DFT results

PtS-type platinum(II) oxide | DFT-r2SCAN | magnetic moment per atom 0.00 μB/atom
CaHg$_5$Zn$_2$ [No. 71] | DFT-r2SCAN | magnetic moment per atom 0.00 μB/atom
gallium antimonate (GaSbO$_4$) [No. 26] | DFT-HSE06 | magnetic moment per atom 0.00 μB/atom
PbSb2O6-type SrSb2O6 [P-31m] | r2SCAN+rVV10 | magnetic moment per atom 0.00 μB/atom
LaIrAs [P213] | r2SCAN+rVV10 | magnetic moment per atom 0.00 μB/atom
CdLiS$_4$Ta [No. 82] | DFT-r2SCAN | magnetic moment per atom 0.00 μB/atom
AuI$_6$K$_2$Sc [No. 123] | r2SCAN+rVV10 | magnetic moment per atom 0.00 μB/atom
RbH2I2Br [Imm2] | r2SCAN+rVV10 | magnetic moment per atom 0.00 μB/atom
RbS$_3$ [No. 5] | r2SCAN+rVV10 | magnetic moment per atom 0.00 μB/atom
Ca$_2$S$_3$Sc [No. 164] | DFT-r2SCAN | magnetic moment per atom 0.00 μB/atom
indium bismuthide (InBi) [No. 129] | r2SCAN+rVV10 | magnetic moment per atom 0.00 μB/atom
CuGeP$_2$ [No. 115] | r2SCAN+rVV10 | magnetic moment per atom 0.00 μB/atom
SrAcIn [I4mm] | DFT-PBEsol | magnetic moment per atom 0.00 μB/atom
hexagonal Li2O2 [P63/mmc] | DFT-HSE06 | magnetic moment per atom 0.00 μB/atom
AgNa [No. 221] | DFT-r2SCAN | magnetic moment per atom 0.00 μB/atom
Zn3InGaS5 [R3m] | r2SCAN+rVV10 | magnetic moment per atom 0.00 μB/atom
Th$_2$Zn$_{17}$ [No. 166] | DFT-r2SCAN | magnetic moment per atom 0.00 μB/atom
K2Au3In [Pmma] | DFT-r2SCAN | magnetic moment per atom 0.00 μB/atom
Ba$_2$Cl$_6$Sn [No. 189] | r2SCAN+rVV10 | magnetic moment per atom 0.00 μB/atom
AlMgO$_4$Sc [No. 11] | DFT-r2SCAN | magnetic moment per atom 0.00 μB/atom
LiNaO$_4$Ta$_2$ [No. 160] | DFT-r2SCAN | magnetic moment per atom 0.00 μB/atom
InS [C2/m] | optB86b-vdW | magnetic moment per atom 0.00 μB/atom
Pt3Al5Si [Imm2] | DFT-r2SCAN | magnetic moment per atom 0.00 μB/atom
Ge$_4$Y$_3$ [No. 63] | DFT-r2SCAN | magnetic moment per atom 0.00 μB/atom